DFT results

compound & symmetry & case & method & remark & result \\
\hline
amorphous In-Ga-Zn oxide (In:Ga:Zn = 3:1:1) & - & In atom (neighbours O at 2.07, 2.07, 2.11, 2.19 and 2.22 Å; nearest metal Zn at 3.06 Å; 2.64 Å from the defect) at interstitial H (charge +1; as a hydroxyl; nearest metals In at 2.6 Å, Ga at 2.7 Å, In at 2.7 Å, In at 2.8 Å and In at 2.8 Å) & r2SCAN meta-GGA & such values missed their lab check, which had only other elements; a learned potential made the glass & C_Q(¹¹⁵In) -179 MHz; EFG asymmetry parameter η 0.22 \\
silanol-terminated SiO2 (α-cristobalite, (101) face) with 4.9 single ≡Si–OH sites per nm² & - & N atom (in Cl3H2NW; bonded to 2 H and W) of the adsorbed product of the step O-WCl4* + NH3 → O-WCl3(NH2)* + HCl (earlier: WCl5 binds at O-H and loses Cl as HCl), coverage 0.61 × 10¹⁴ cm⁻² & HSE06 ΔSCF on r2SCAN+rVV10 geometries & not checked against measurements; the product may have lower forms & ΔBE(N 1s) vs. gas-phase NH3 (reference N bonded to 3 H) -1.06 eV \\
reaction Me-amd* → CH3NC(CH3)NCH2* + H* on Ru(10-15) precovered with 17.7 Si per nm² & - & 1.35 nm² cell, Me-amd: N,N'-dimethylacetamidinate & harmonic transition-state theory on RPBE//rev-vdW-DF2 & the surface itself rearranges; the layer rearranges into a lower form than its reference; the layer is metastable; a lower path, on which other bonds change too, may exist & lg(k_fwd/s⁻¹) at 200 °C -4.3; lg(k_fwd/s⁻¹) at 300 °C -1.4; lg(k_fwd/s⁻¹) at 400 °C 0.8 \\
short-circuited metal-ferroelectric-metal capacitor with (001)-oriented Pca21 Hf0.5Zr0.5O2 and RuAl(110) electrodes & - & 8 cation planes thick, ordered alloy, CsCl-type RuAl strained to fit the film, abrupt single-domain model, polarization counted from cubic fluorite, with 1 O added for each outermost cation at its top interface, polarized toward the top interface, at the interface that the polarization points toward & r2SCAN+rVV10 & not checked against measurements; the film reconstructed here & film–electrode spacing, measured from the outermost cations to the first electrode plane 2.76 Å; first-layer buckling of the electrode 0.96 Å; net Bader charge on the half of the electrode adjacent to the interface 9.33 e/nm²; average Bader charge of the film's outermost O atoms -1.36 e; z(outermost O) − z(outermost cations) in the film (z pointing outward) 1.54 Å \\
Al-site Ta at the Σ11 (113) symmetric grain boundary ([1-10] tilt axis) of L12-type Al3Sc & - & replacing Al at the most compressed boundary site, coverage of one solute atom per 1.11 nm² & r2SCAN meta-GGA & not checked against measurements & E_seg relative to a substitutional site in bulk Al3Sc (negative if bound) 0.19 eV \\
germanium & - & Cr at a substitutional site, at the measured lattice, charge -1, spin 3/2, about C3v symmetry, nucleus: Ge with 4 Ge at 2.42 to 2.45 Å, 4.12 Å from the atom with the most spin, mean of 3 alike & HSE06 hybrid DFT & may be spin-contaminated; sensitive to the k-mesh & net spin within the atom's Voronoi cell 0.010 electrons; net s-electron spin within the atom's projector augmented-wave sphere 0.006 electrons; integrated p spin density inside the atomic PAW sphere 0.006 electrons; N_d↑ − N_d↓ in the atom's PAW sphere -0.001 electrons \\
amorphous mixed oxide of indium, gallium and zinc in the atomic proportions 1:4:1 & - & O atom (bonded to 2 In and 1 Ga; 3.71 Å from the defect) at interstitial H (charge +1; as a hydroxyl; nearest metals Ga at 2.3 Å, Ga at 2.6 Å, In at 2.7 Å, Zn at 3.0 Å and Ga at 3.2 Å) & r2SCAN meta-GGA & such values missed their lab check; a learned potential made the glass & ¹⁷O quadrupole coupling constant (C_Q) 4.76 MHz; EFG asymmetry parameter η 0.70 \\
a-Ta2O5 surface, OH coverage 4.7 nm⁻² & - & reaction O-Ti(NMe2)3* + H2O → O-Ti(NMe2)2(OH)* + HNMe2 (co-reactant's ligand exchange; following O-H* + Ti(NMe2)4 → O-Ti(NMe2)3* + HNMe2; the grafted Ti is bonded to two O and one OH of the surface), surface cell area 1.27 nm² & rev-vdW-DF2//r2SCAN+rVV10 & r2SCAN+rVV10 missed its lab check on barriers; a barrierless path may exist; a higher saddle may lie on the way; a lower path may exist; one patch of a glass that a learned potential made; other bonds change too & activation energy with respect to the adsorbed reactant 0.36 eV; apparent barrier referenced to separated reactants -0.45 eV; reverse activation energy from the adsorbed products 0.62 eV \\
amorphous Ga-Zn-O with Ga:Zn = 2:1 & - & Ga atom (neighbours O at 1.84, 1.87 and 1.87 Å; H at 1.56 Å; nearest metal Zn at 3.08 Å; 1.56 Å from the defect) at an O vacancy holding one H (charge +1; as H on metal; the missing O was bonded to 2 Ga and 1 Zn; nearest metals Ga at 1.8 Å, Zn at 2.1 Å, Ga at 2.7 Å, Ga at 3.6 Å and Ga at 3.6 Å) & LAK ΔSCF on r2SCAN geometries & not checked against measurements; a learned potential made the glass; without the cell's charged background, about 0.2 eV higher per unit of positive charge & ΔBE(Ga 2p) relative to the Ga mean in the defect-free film -0.17 eV \\
Ag substitution for Ti at the (113) TB of C54 TiSi2 & - & Ti replaced by the solute 1.2 Å from the plane of the boundary, one solute every 0.72 nm², axes a, b, c in order of increasing length & r2SCAN meta-GGA & not checked against measurements & E_seg relative to a substitutional site in bulk TiSi2 (negative if bound) -1.60 eV \\
amorphous In-Zn-O with In:Zn = 2:1 & - & H atom (neighbours Zn at 1.74 Å (which has 3 O), In at 1.90 Å (5 O); nearest O at 2.46 and 2.48 Å) at an O vacancy with one H 3.8 Å away (charge -1; as H on metal; the missing O was bonded to 3 In and 1 Zn; the metals nearest to the vacant site are Zn at 1.8 Å, In at 1.8 Å, In at 2.2 Å, Zn at 2.9 Å and In at 3.2 Å) & r2SCAN meta-GGA & such values missed their lab check, which had only other elements; a learned potential made the glass; it may ionize in a larger cell; metals trap two of the electrons, and in HSE06 such forms are almost never as stable as charge +1 & ²H quadrupole coupling constant C_Q 0.052 MHz; EFG asymmetry parameter η 0.39 \\
transition state for diffusion of C into the Al-terminated γ-TiAl(110) surface & - & indices of the four-atom cell, 1.5 C atoms/nm², between its most stable site on the surface and that up to 2.15 Å deep & rev-vdW-DF2 & - & smaller of the two carbon normal-mode frequencies transverse to the reaction path with the host immobilized 444 cm⁻¹; C local vibrational mode (LVM) frequency, higher of two normal to the migration path, host frozen 653 cm⁻¹ \\
bare a-Al2O3 surface & - & B atom (bonded to 3 Cl, and to O of the surface) of intact adsorbed BCl3, coverage 0.90 × 10¹⁴ cm⁻² & HSE06 ΔSCF on r2SCAN+rVV10 geometries & not checked against measurements; one small patch, and a learned potential made the glass; at best metastable, as a reacted form is lower; a bond of the surface opens & ΔBE(B 1s) vs. gas-phase BCl3 (reference B bonded to 3 Cl) -0.85 eV \\
diamond (carbon) & - & Ca at a substitutional site, q = +2, S = 2/2, without phonon–carrier scattering, n_def = 1×10²⁰ cm⁻³ & HSE06 (partly with r2SCAN force constants) + T-matrix and Boltzmann transport & the same calculation in r2SCAN missed its lab check on dopants that give free carriers; leaves out scattering by the defect's spin or reorientation; may not be converged in the phonon mesh; rough, as its spin state depends on the k-points & lattice thermal conductivity at 300 K with defect scattering from the mass difference only 911 W m-1 K-1; κ_lat at 300 K with the defect modeled as a pure force-constant perturbation 535 W m-1 K-1 \\
splitting of adsorbed SiH3N(CH3)2 into adsorbed SiH2N(CH3)2 and one hydrogen adatom on Si-terminated Mo3Si(110) with silicon predeposited at an areal density of 8.9 atoms/nm² & - & 1.35 nm² surface supercell & RPBE//rev-vdW-DF2 & - & E_TS relative to the gas-phase reactant 0.56 eV \\
MgZnO2 & Pmc21 & Si on Mg's site, an ordered alloy & DD-RSH-CAM & this charge state isn't settled & shortest Si–O bond length, q = +2 1.64 Å; off-center distance of the Si dopant, charge state +2 0.02 Å \\
zirconium & P6_3/mmc & Y diffusion by exchange with a vacancy, replacing zirconium, with a zirconium-site vacancy as its partner & PBEsol on r2SCAN geometries & the same calculation in r2SCAN missed its lab check on differences between solutes & diffusion activation energy at the equilibrium vacancy concentration 2.62 eV; extrinsic diffusion activation energy (fixed vacancy concentration) 0.44 eV \\
aqueous Ge(OGeH3)2(OH)-OGeH3 + HF2⁻ reaction (Ge–O cleavage, GeO2 cluster model) & - & associative pathway, 3 additional explicit waters, etchant concentration 1 mol/L & ωB97M-V/SMD//B3LYP-D4 & this method missed its lab check; no saddle was found, so a constrained structure stands in for it & E_elec(TS3, Ge–O cleavage) − ΣE_elec(isolated reactants) -44.1 kJ/mol \\
carborundum & F-43m & uniaxial deformation normal to the (110) planes, Poisson effect suppressed & r2SCAN meta-GGA & - & true stress at 1.2% elongation 6.21 GPa; true stress at 3% elongation 14.7 GPa; true stress at 6% elongation 26.9 GPa; true stress at 9% elongation 36.7 GPa; true stress at 12% elongation 44.3 GPa; true stress at 15% elongation 50.0 GPa \\
amorphous Al2O3 on amorphous InGa3Zn2O8 & - & Ga atom (bonded to 4 O at 1.85 to 1.92 Å and 1 H at 1.95 Å; bonded to the added H; 1.0 Å into the amorphous InGa3Zn2O8 from the interface) at an O vacancy with added 2 H (charge +2; 0.1 Å into the amorphous Al2O3 from the interface) in a stack & HSE06 ΔSCF & atoms' shifts narrowly missed their lab check; one small model of the interface; includes a wider rearrangement of the stack & Ga 2p chemical shift relative to the same atom in the absence of the defect 0.18 eV \\
a single Sb adatom on bare NiSi(010), in the setting Pnma, whose b is the shortest axis & - & - & RPBE & not checked against measurements; probably depends on the cell's size; the thin slab distorts; the surface is metastable, as it has a lower form & energy of adsorption from the free atom (negative for stable adsorption) -3.180 eV \\
amorphous In-Ga-O with In:Ga = 1:2 & - & O atom (bonded to 2 In and 2 Ga; 3.95 Å from the defect) at interstitial H (charge -1; as a hydroxyl; nearest metals Ga at 2.4 Å, In at 2.6 Å, Ga at 2.7 Å, Ga at 2.8 Å and Ga at 3.1 Å) & r2SCAN meta-GGA & such values missed their lab check; a learned potential made the glass; metals trap two of the electrons, and in HSE06 such forms are almost never as stable as charge +1; includes a lasting rearrangement of the glass & ¹⁷O quadrupole coupling constant (C_Q) -1.53 MHz; EFG asymmetry parameter η 0.88 \\
V_N–O complex near the Si3N4/polar Al0.25Ga0.75N interface & - & Al0.25Ga0.75N(0001) metal face/a-Si3N4 interface 1, 1.2 Å into the Si3N4 & HISS & one site in one model; not checked against measurements & energy released on binding a free O atom, with the defect in charge state +1 both before and after 9.06 eV; binding energy (BE) relative to gas-phase atomic O (E_F − E_VBM = 0 in Al0.25Ga0.75N, positive means bound) 6.17 eV; binding energy with respect to free atomic oxygen for a mid-gap Fermi level in Al0.25Ga0.75N (positive means favourable) 9.06 eV; E_bind(O) (isolated-atom reference, exothermic positive, E_F = E_CBM of Al0.25Ga0.75N) 6.88 eV \\
amorphous SiBCN (hydrogen content 8 at.%, cell composition Si28B24N54C8H10) & - & reaction B-N + HBr → B-Br + H-N of one molecule with one B-N bond, representative site, bond length 1.43 Å, first shell of attacked B: 2 N + 1 C, first shell of leaving N: 2 B + 1 Si at 107° and 120° to the bond & r2SCAN+rVV10 & the glass is a bond-switching model; other bonds change too; this glass's gap and easiest reactions may be those of defects; the attacked bond doesn't fully break & zero-point contribution to the energy of reaction (referenced to the isolated molecule and pristine glass) 0.18 eV \\
surface reaction AlH2(CH3)* → AlH(CH3)* + H* over η2-CuAl(001) (Al/Cu termination, b < c < a setting) & - & - & rev-vdW-DF2 & this method missed its lab check & activation barrier relative to the adsorbed reactant 0.64 eV; E_TS relative to the gas-phase reactant -1.58 eV \\
clean anatase TiO2(101) surface & - & surface Ti atom (bonded to 5 O, and to O of the adsorbate; 0.9 Å below the adsorbate-free surface's top heavy atom; one of 2 alike) beside intact adsorbed Mo(CO)6, coverage 0.86 × 10¹⁴ cm⁻² & r2SCAN+rVV10 & - & minimum bond distance r_min(Ti–O) 1.78 Å; maximum Ti–O bond length 2.03 Å; bond length between surface Ti and adsorbate O 2.58 Å \\
zirconium disilicide & Cmcm & Pt dissolved, rich limits from the elemental reference phases or the onset of spontaneous vacancy formation, neglecting secondary compound phases & r2SCAN meta-GGA & not checked against measurements & equilibrium E_a for interstitial diffusion from the ground-state site, Zr-rich 3.77 eV; equilibrium E_a for interstitial diffusion from the ground-state site, Si-rich 2.97 eV \\
bare W(110) & - & intact adsorbed CoCp(CO)2, coverage 0.88 per nm² & r2SCAN on r2SCAN+rVV10 geometries & at best metastable, as a reacted form is lower & work function after adsorption 4.08 eV \\
zinc blende Si0.5Ge0.5 & F-43m & substitutional Ga on the Si site neighboring substitutional Ga on the Si site, an ordered alloy, charge -1, spin 1/2, about C2v symmetry, nucleus: Si with 4 Ge at 2.40 Å, 9.92 Å from the atom with the most spin, mean of 2 alike & HSE06 hybrid DFT & the cell is far too small for this state; the isotropic part lacks core polarization & smallest-magnitude principal value of the ²⁹Si hyperfine tensor 1.34 MHz; intermediate-magnitude principal value of the ²⁹Si hyperfine tensor 1.46 MHz; silicon-29 hyperfine interaction along the principal axis of strongest coupling -4.27 MHz \\
As dangling bond (backed by one As, one Ga and one In) with added O near the interface of Al2O3 on As-terminated In0.5Ga0.5As(001) & - & depth 0.9 Å in the In0.5Ga0.5As, upper As-terminated (001) face against Al2O3, interface 1 & HSE06 hybrid DFT & one site in one model; a lower structure may be missing; the passivant also bonds to other atoms; the passivant doesn't stay bonded at the defect; the defect moves or rebonds away from this site; this method missed its lab check & E_t − E_v (-1/-3), In0.5Ga0.5As 0.43 eV \\
titanium trialuminide & I4/mmm & D0₂₂, [001] uniaxial-stress tension (transverse and shear stresses zero) & r2SCAN meta-GGA & not checked against measurements; approximate; only a few wavevectors were tested & σ_true at first loss of stability (by phonon softening) 26.2 GPa; nominal tensile strain at the onset of instability 20.2 % \\
InMe3 adsorbed on GaAs(100)-(2×2), ending in As-S pairs & - & coverage 0.78 per nm², reacted: split into InC2H6 (on As and S) and CH3 (on As), 1 In-C bond opened & ωB97M-V//r2SCAN+rVV10 & not checked against measurements; other products may be lower & energy change on reactive adsorption of the gas-phase molecule (negative if exothermic) -1.99 eV \\